DFT results

Crystal	Symmetry	Case	Theory	Remark	Result	measured
CeSnO4	P4/mmm	-	HISS	-	calculated smallest direct gap 3.403 eV	-
Na<sub>4</sub>GaBr<sub>5</sub> (sodium gallium bromide)	I4/m, tetragonal	-	r2SCAN0	-	volume 27.3 Å³/atom	-
ZrTa2B	C2/m	-	HSE12s	-	calculated band gap 0.00 eV	-
Sr-Pd-Pt-Sn compound Sr<sub>2</sub>PdPtSn<sub>6</sub>	Amm2, orthorhombic	-	PBEsol	-	volume 25.7 Å³/atom	-
Ag<sub>3</sub>GeS<sub>4</sub>	I-42m, tetragonal	-	PBEsol	-	density of states within about 0.2 eV of the Fermi level 0.679 states/eV per atom; shear modulus (Hill average) 15.16 GPa; Young's modulus (Hill average) 42.39 GPa; elastic constant C11 79.25 GPa; elastic constant C12 66.06 GPa; elastic constant C13 62.40 GPa	-
MgCd<sub>5</sub>S<sub>3</sub>Se<sub>3</sub>	P3m1, trigonal	-	PBEsol	-	bulk modulus 55 GPa	-
LiSrP (lithium strontium phosphide)	P6<sub>3</sub>/mmc, hexagonal	lattice fixed to that of LiSrAs	HSE06	-	calculated band gap 2.10 eV	-
hexagonal CrSi<sub>2</sub>	-	uniaxial [0001] strain of -3.6%	PBE0-1/3	-	calculated band gap 2.69 eV	unstrained CrSi2 (C40 hexagonal, P6222): band gap 0.35 eV (indirect)
NaScSTe	Cc	-	PBEsol	doubtful: it relaxed to a cell whose proportions differ from the given one's by over 8%	lowest optical phonon at the zone centre (negative if imaginary) 45.92 cm⁻¹; mean electronic relative permittivity 7.313; long-wavelength refractive index (mean over directions) 2.704	-
KLuO<sub>2</sub> (potassium lutetium oxide)	P6<sub>3</sub>/mmc, hexagonal	under +4.5% shear between [1-100] and [11-20]	HSE06	without LO-TO splitting	top optical phonon 510 cm-1	-
BaSrAuP	F-43m	-	PBEsol+D3(BJ)	-	energy of formation -0.96 eV/atom	-
MgCd<sub>2</sub>HgS<sub>4</sub> (magnesium cadmium mercury sulfide)	Pm, monoclinic	uniaxial [001] strain of +2.4%, laterally clamped	DD-RSH-CAM	-	calculated smallest direct gap 2.591 eV	-